Relaxed structures from a DFT study of these cases:
- H2 adsorbed on a full inhibitor layer of ethanol (bound by EtOH + OH* → C2H5O* + H2O; 4.7 per nm²) on amorphous Ta2O5 with 4.7 OH per nm²
- the reaction C2H5O* + H2 → EtOH + H* at a full inhibitor layer of ethanol (bound by EtOH + OH* → C2H5O* + H2O; 4.7 per nm²) on amorphous Ta2O5 with 4.7 OH per nm²

They can include metastable forms and reference structures, such as a clean host or a free molecule. Learned potentials proposed many of the starting structures, and made any amorphous part.

A slab (C12H38O66Ta24), relaxed in r2SCAN+rVV10 with the first 49 atoms held:
140
Lattice="11.1278 0 0 -0.443 11.4116 0 0 0 30" pbc="T T F"
H 3.724 9.519 6
H 2.882 7.387 6.176
O 2.842 9.295 6.318
O 2.924 6.495 6.567
H 0.595 9.244 6.573
H 1.854 0.684 7.546
O 0.745 9.534 7.479
H 6.773 5.905 7.679
O 9.882 7.999 7.74
O 7.698 6.181 7.752
O 4.599 10.291 7.785
O 2.536 0.328 8.125
O 4.84 5.154 8.054
Ta 2.679 9.712 8.248
Ta 3.183 6.081 8.387
O 7.596 0.341 8.471
O 9.711 10.951 8.577
H 5.228 4.593 8.747
O 1.61 5.16 8.701
O 10.525 2.332 8.774
O 10.202 5.142 8.752
Ta 9.133 6.652 8.841
O 3.209 7.957 8.753
Ta 5.841 0.005 9.033
O 1.934 2.64 8.963
Ta 10.502 9.309 9.037
O 4.866 1.625 9.154
Ta 9.224 1.087 9.33
Ta 0.371 3.85 9.551
O 7.918 2.576 9.663
O 1.227 9.525 9.707
Ta 3.028 1.444 9.814
O 8.508 8.423 9.819
O 3.427 10.754 9.916
O -0.254 7.551 10.129
O 3.652 5.793 10.381
O 8.093 5.995 10.474
O 5.946 4.169 10.618
O 5.814 10.594 10.649
Ta 7.89 4.029 10.814
O 9.86 3.814 10.904
O 9.649 0.663 11.041
O 5.704 8.032 10.97
O 10.435 9.963 11.014
O 1.763 1.004 11.234
O 3.557 2.826 11.165
O 1.224 3.877 11.188
Ta 7.494 7.897 11.373
O 2.809 8.551 11.393
Ta 4.324 4.617 11.551
Ta 0.817 8.4 11.56
Ta 4.373 9.518 11.621
Ta -0.206 11.393 12.213
O 1.246 6.747 12.422
O -0.044 2.018 12.549
O 7.728 9.402 12.457
O 3.77 11.213 12.508
O 8.006 3.515 12.588
Ta 1.95 2.72 12.703
O 1.001 9.98 12.722
O 10.237 8.105 12.762
O 2.923 4.611 12.941
O 5.364 5.573 12.862
Ta 10.06 3.595 12.957
O 9.942 5.446 12.984
O 7.703 6.841 13.01
O 4.797 9.013 13.378
O 3.567 2.301 13.684
O 9.692 11.111 13.685
O 1.624 0.876 13.776
O 0.769 3.927 13.787
Ta 3.473 0.386 14.078
Ta 1.766 5.831 14.075
Ta 9.664 6.997 14.095
Ta 8.201 10.139 14.176
Ta 6.471 5.984 14.309
O 2.978 7.257 14.319
O 6.603 11.14 14.254
O 9.433 3.192 14.737
O 0.15 6.606 14.97
O 8.663 8.481 14.983
O 2.923 10.101 15.012
O 6.244 4.3 15.184
O 8.304 5.69 15.158
Ta 4.029 8.56 15.197
O 5.606 7.24 15.288
O 4.798 0.802 15.49
O 2.407 4.991 15.648
Ta 7.979 3.74 15.79
H 1.739 2.419 15.947
H 3.936 3.672 15.911
H 11.11 0.263 16.017
Ta 6.49 0.272 16.066
O 7.336 2.004 16.063
O 8.075 10.869 16.132
O 5.416 9.705 16.432
C 3.065 4.05 16.457
H 0.761 8.967 16.471
C 2.146 2.904 16.836
O 3.249 8.014 16.826
C 10.588 0.419 16.963
H 10.169 1.427 16.954
H 1.686 6.747 17.137
H 9.47 9.784 17.172
C 9.056 10.798 17.17
H 10.888 5.328 17.303
H 6.171 7.98 17.27
H 2.703 2.162 17.414
H 1.303 3.255 17.435
H 3.425 4.563 17.359
O 8.45 4.199 17.544
C 1.076 8.789 17.501
C 2.097 7.671 17.554
C 6.026 9.016 17.568
H 8.601 6.245 17.699
H 7.011 9.454 17.716
H 0.189 0.354 17.773
H 5.439 5.912 17.835
H 1.498 9.716 17.896
O 6.478 0.453 17.967
H 0.199 8.52 18.094
H 8.546 10.961 18.125
H 5.629 2.956 18.242
C 8.944 5.349 18.229
C 10.451 5.305 18.304
H 5.898 5.538 18.286
H 7.832 1.838 18.642
H 2.394 7.468 18.592
H 10.782 4.4 18.816
H 4.286 8.558 18.77
C 5.219 9.107 18.845
H 10.823 6.169 18.859
C 6.893 1.367 18.955
H 5.011 10.143 19.103
C 5.828 2.423 19.173
H 8.494 5.344 19.226
H 4.897 1.966 19.512
H 5.814 8.663 19.649
H 7.083 0.813 19.883
H 6.155 3.147 19.923

A slab (C12H38O66Ta24), relaxed in r2SCAN+rVV10 with the first 49 atoms held:
140
Lattice="11.1278 0 0 -0.443 11.4116 0 0 0 30" pbc="T T F"
H 3.724 9.519 6
H 2.882 7.387 6.176
O 2.842 9.295 6.318
O 2.924 6.495 6.567
H 0.595 9.244 6.573
H 1.854 0.684 7.546
O 0.745 9.534 7.479
H 6.773 5.905 7.679
O 9.882 7.999 7.74
O 7.698 6.181 7.752
O 4.599 10.291 7.785
O 2.536 0.328 8.125
O 4.84 5.154 8.054
Ta 2.679 9.712 8.248
Ta 3.183 6.081 8.387
O 7.596 0.341 8.471
O 9.711 10.951 8.577
H 5.228 4.593 8.747
O 1.61 5.16 8.701
O 10.525 2.332 8.774
O 10.202 5.142 8.752
Ta 9.133 6.652 8.841
O 3.209 7.957 8.753
Ta 5.841 0.005 9.033
O 1.934 2.64 8.963
Ta 10.502 9.309 9.037
O 4.866 1.625 9.154
Ta 9.224 1.087 9.33
Ta 0.371 3.85 9.551
O 7.918 2.576 9.663
O 1.227 9.525 9.707
Ta 3.028 1.444 9.814
O 8.508 8.423 9.819
O 3.427 10.754 9.916
O -0.254 7.551 10.129
O 3.652 5.793 10.381
O 8.093 5.995 10.474
O 5.946 4.169 10.618
O 5.814 10.594 10.649
Ta 7.89 4.029 10.814
O 9.86 3.814 10.904
O 9.649 0.663 11.041
O 5.704 8.032 10.97
O 10.435 9.963 11.014
O 1.763 1.004 11.234
O 3.557 2.826 11.165
O 1.224 3.877 11.188
Ta 7.494 7.897 11.373
O 2.809 8.551 11.393
Ta 4.325 4.617 11.551
Ta 0.817 8.4 11.56
Ta 4.373 9.519 11.621
Ta -0.207 11.393 12.214
O 1.246 6.744 12.416
O -0.044 2.017 12.548
O 7.728 9.401 12.46
O 3.769 11.215 12.507
O 8.007 3.516 12.588
Ta 1.951 2.719 12.703
O 1.002 9.982 12.721
O 10.239 8.106 12.762
O 2.924 4.61 12.94
O 5.364 5.571 12.866
Ta 10.063 3.594 12.957
O 9.946 5.447 12.979
O 7.704 6.841 13.009
O 4.796 9.016 13.377
O 3.568 2.301 13.683
O 9.691 11.109 13.688
O 1.624 0.877 13.778
O 0.771 3.926 13.788
Ta 3.473 0.386 14.077
Ta 1.767 5.83 14.07
Ta 9.667 6.993 14.093
Ta 8.202 10.132 14.179
Ta 6.472 5.99 14.311
O 2.98 7.258 14.305
O 6.601 11.129 14.261
O 9.438 3.193 14.736
O 0.152 6.601 14.97
O 8.67 8.477 14.985
O 2.916 10.1 15.007
O 6.242 4.311 15.195
O 8.307 5.689 15.154
Ta 4.021 8.559 15.193
O 5.611 7.253 15.285
O 4.796 0.8 15.491
O 2.42 4.998 15.641
H 3.963 3.683 15.83
Ta 7.979 3.737 15.785
H 11.091 0.262 16.035
O 7.338 2.001 16.046
H 1.774 2.446 16.04
Ta 6.488 0.268 16.068
O 8.065 10.85 16.142
C 3.135 4.077 16.426
H 0.739 8.935 16.427
O 5.387 9.711 16.448
O 3.231 8.009 16.816
C 2.241 2.944 16.894
C 10.571 0.404 16.984
H 10.148 1.41 16.989
H 1.679 6.731 17.13
H 9.464 9.764 17.172
C 9.043 10.775 17.181
H 3.56 4.614 17.286
H 10.887 5.314 17.307
H 6.006 7.958 17.341
H 2.835 2.208 17.443
H 1.443 3.309 17.543
O 8.446 4.196 17.54
C 2.077 7.663 17.538
C 1.045 8.77 17.462
C 5.939 9.012 17.606
H 8.602 6.243 17.682
H 6.955 9.38 17.748
H 0.175 0.331 17.792
H 1.45 9.705 17.853
O 6.499 0.466 17.965
H 0.163 8.498 18.048
H 8.531 10.925 18.136
C 8.938 5.349 18.221
H 5.73 2.99 18.344
C 10.445 5.303 18.306
H 7.905 1.801 18.634
H 2.367 7.476 18.581
H 10.772 4.402 18.827
H 4.127 8.786 18.754
H 10.815 6.172 18.854
C 5.126 9.194 18.87
C 6.966 1.34 18.964
C 5.932 2.412 19.248
H 8.48 5.352 19.214
H 5.058 10.241 19.15
H 8.651 8.514 19.405
H 4.996 1.961 19.584
H 5.628 8.649 19.675
H 7.175 0.754 19.868
H 6.29 3.094 20.023
H 8.743 8.335 20.12

A slab (C12H36O66Ta24), relaxed in r2SCAN+rVV10 with the first 49 atoms held:
138
Lattice="11.1278 0 0 -0.443 11.4116 0 0 0 30" pbc="T T F"
H 3.724 9.519 6
H 2.882 7.387 6.176
O 2.842 9.295 6.318
O 2.924 6.495 6.567
H 0.595 9.244 6.573
H 1.854 0.684 7.546
O 0.745 9.534 7.479
H 6.773 5.905 7.679
O 9.882 7.999 7.74
O 7.698 6.181 7.752
O 4.599 10.291 7.785
O 2.536 0.328 8.125
O 4.84 5.154 8.054
Ta 2.679 9.712 8.248
Ta 3.183 6.081 8.387
O 7.596 0.341 8.471
O 9.711 10.951 8.577
H 5.228 4.593 8.747
O 1.61 5.16 8.701
O 10.525 2.332 8.774
O 10.202 5.142 8.752
Ta 9.133 6.652 8.841
O 3.209 7.957 8.753
Ta 5.841 0.005 9.033
O 1.934 2.64 8.963
Ta 10.502 9.309 9.037
O 4.866 1.625 9.154
Ta 9.224 1.087 9.33
Ta 0.371 3.85 9.551
O 7.918 2.576 9.663
O 1.227 9.525 9.707
Ta 3.028 1.444 9.814
O 8.508 8.423 9.819
O 3.427 10.754 9.916
O -0.254 7.551 10.129
O 3.652 5.793 10.381
O 8.093 5.995 10.474
O 5.946 4.169 10.618
O 5.814 10.594 10.649
Ta 7.89 4.029 10.814
O 9.86 3.814 10.904
O 9.649 0.663 11.041
O 5.704 8.032 10.97
O 10.435 9.963 11.014
O 1.763 1.004 11.234
O 3.557 2.826 11.165
O 1.224 3.877 11.188
Ta 7.494 7.897 11.373
O 2.809 8.551 11.393
Ta 4.328 4.613 11.55
Ta 0.811 8.43 11.566
Ta 4.369 9.533 11.606
Ta -0.17 11.409 12.213
O 7.625 9.486 12.391
O 3.775 11.286 12.396
O 1.167 6.807 12.478
O -0.052 2.022 12.565
O 8.01 3.52 12.583
Ta 1.953 2.724 12.727
O 1.024 9.982 12.712
O 2.914 4.657 12.92
O 5.384 5.52 12.891
O 9.947 5.47 12.931
O 10.072 8.229 12.851
Ta 10.07 3.6 12.956
O 7.672 6.902 13.039
O 4.778 9.129 13.387
O 1.699 0.913 13.722
O 3.574 2.379 13.746
O 9.842 11.086 13.75
O 0.772 3.949 13.789
Ta 3.62 0.439 14.025
Ta 8.456 9.889 14.035
Ta 1.828 5.861 14.087
Ta 9.704 6.921 14.137
Ta 6.458 6.005 14.34
O 2.984 7.325 14.306
O 9.41 3.214 14.722
O 0.182 6.548 15.006
O 2.886 10.198 15.01
O 7.266 10.9 14.95
O 5.171 0.672 15.123
O 8.325 5.714 15.13
O 5.585 7.312 15.239
O 8.814 8.424 15.152
Ta 3.996 8.667 15.217
O 6.259 4.37 15.317
O 2.49 5.024 15.636
Ta 7.997 3.732 15.849
H 1.615 2.528 16.044
H 3.891 3.62 16.083
H 10.026 0.879 16.211
O 7.37 2.036 16.213
H 0.666 8.98 16.338
Ta 6.515 0.288 16.448
C 3.019 4.095 16.546
O 5.33 9.697 16.533
O 3.153 8.107 16.809
C 1.981 3.056 16.928
H 9.078 9.989 17.075
H 1.62 6.807 17.151
C 10.204 0.62 17.256
H 0.128 0.348 17.361
H 1.121 3.52 17.418
H 3.364 4.645 17.431
H 10.17 5.582 17.353
H 8.081 6.918 17.446
H 5.527 7.837 17.42
C 0.938 8.844 17.386
O 8.599 4.252 17.543
C 1.994 7.766 17.526
H 2.421 2.324 17.61
C 5.821 8.862 17.627
H 6.91 8.911 17.606
O 7.515 11.2 17.609
C 8.88 10.876 17.694
H 1.306 9.797 17.77
O 5.474 0.865 17.919
H 10.009 1.504 17.867
H 0.04 8.562 17.943
C 9.383 5.326 18.072
C 8.511 6.524 18.367
H 6.15 3.36 18.634
H 2.275 7.632 18.578
H 9.103 10.597 18.731
H 9.107 7.316 18.828
H 4.189 9.412 18.913
H 4.427 3.1 18.958
H 9.86 4.946 18.979
C 5.272 9.289 18.968
H 7.706 6.255 19.053
C 5.653 1.347 19.229
C 5.437 2.846 19.281
H 5.72 10.218 19.312
H 6.666 1.092 19.566
H 5.494 8.509 19.701
H 4.938 0.835 19.884
H 5.577 3.209 20.302

A slab (C10H32O65Ta24), relaxed in r2SCAN+rVV10 with the first 49 atoms held:
131
Lattice="11.1278 0 0 -0.443 11.4116 0 0 0 30" pbc="T T F"
H 3.724 9.519 6
H 2.882 7.387 6.176
O 2.842 9.295 6.318
O 2.924 6.495 6.567
H 0.595 9.244 6.573
H 1.854 0.684 7.546
O 0.745 9.534 7.479
H 6.773 5.905 7.679
O 9.882 7.999 7.74
O 7.698 6.181 7.752
O 4.599 10.291 7.785
O 2.536 0.328 8.125
O 4.84 5.154 8.054
Ta 2.679 9.712 8.248
Ta 3.183 6.081 8.387
O 7.596 0.341 8.471
O 9.711 10.951 8.577
H 5.228 4.593 8.747
O 1.61 5.16 8.701
O 10.525 2.332 8.774
O 10.202 5.142 8.752
Ta 9.133 6.652 8.841
O 3.209 7.957 8.753
Ta 5.841 0.005 9.033
O 1.934 2.64 8.963
Ta 10.502 9.309 9.037
O 4.866 1.625 9.154
Ta 9.224 1.087 9.33
Ta 0.371 3.85 9.551
O 7.918 2.576 9.663
O 1.227 9.525 9.707
Ta 3.028 1.444 9.814
O 8.508 8.423 9.819
O 3.427 10.754 9.916
O -0.254 7.551 10.129
O 3.652 5.793 10.381
O 8.093 5.995 10.474
O 5.946 4.169 10.618
O 5.814 10.594 10.649
Ta 7.89 4.029 10.814
O 9.86 3.814 10.904
O 9.649 0.663 11.041
O 5.704 8.032 10.97
O 10.435 9.963 11.014
O 1.763 1.004 11.234
O 3.557 2.826 11.165
O 1.224 3.877 11.188
Ta 7.494 7.897 11.373
O 2.809 8.551 11.393
Ta 4.323 4.612 11.551
Ta 0.814 8.404 11.559
Ta 4.374 9.52 11.617
Ta -0.204 11.401 12.215
O 1.237 6.751 12.412
O -0.038 2.024 12.547
O 7.708 9.413 12.451
O 3.766 11.217 12.497
O 8.019 3.535 12.592
Ta 1.957 2.723 12.71
O 1.002 9.989 12.722
O 10.228 8.12 12.761
Ta 10.083 3.622 12.94
O 2.924 4.618 12.94
O 5.386 5.516 12.877
O 9.956 5.471 12.975
O 7.695 6.848 13.016
O 4.825 9.029 13.371
O 3.572 2.304 13.689
O 9.702 11.123 13.717
O 1.628 0.881 13.772
O 0.782 3.938 13.789
Ta 3.471 0.38 14.07
Ta 1.763 5.847 14.072
Ta 9.655 7.016 14.102
Ta 8.199 10.16 14.146
O 6.662 11.263 14.164
Ta 6.489 5.936 14.322
O 2.991 7.267 14.276
O 9.48 3.212 14.724
O 0.149 6.625 14.966
O 8.642 8.505 14.979
O 2.952 10.099 14.993
O 8.334 5.677 15.149
O 6.29 4.272 15.243
Ta 4.047 8.544 15.179
O 5.586 7.182 15.276
O 4.814 0.797 15.476
O 2.42 5.04 15.648
Ta 8.046 3.711 15.804
H 3.915 3.677 15.873
Ta 6.521 0.262 15.988
O 7.46 1.943 16.023
H 7.918 10.72 16.01
H 1.694 2.518 16.124
H 0.774 9.021 16.287
O 5.508 9.67 16.332
C 3.104 4.12 16.46
O 3.229 8.054 16.802
C 2.164 3.04 16.962
H 6.378 7.976 17.126
H 1.633 6.861 17.218
H 3.552 4.666 17.3
C 1.05 8.939 17.339
H 10.347 5.204 17.359
C 6.182 8.997 17.447
O 8.573 4.15 17.545
H 8.527 6.882 17.527
C 2.053 7.821 17.54
H 2.718 2.312 17.56
H 1.37 3.467 17.578
H 7.144 9.492 17.581
H 1.465 9.896 17.66
O 6.604 0.387 17.884
H 0.146 8.736 17.918
C 9.538 5.063 18.085
C 8.887 6.383 18.428
H 8.269 1.412 18.495
H 2.329 7.734 18.598
H 4.523 8.359 18.68
C 5.385 9.018 18.733
C 7.36 0.966 18.918
H 6.259 2.813 18.936
H 9.615 7.037 18.913
H 9.956 4.583 18.974
H 5.054 10.027 18.971
H 8.049 6.232 19.11
H 6.036 8.672 19.54
H 7.664 0.174 19.614
C 6.542 2.022 19.633
H 5.634 1.586 20.052
H 7.122 2.469 20.442
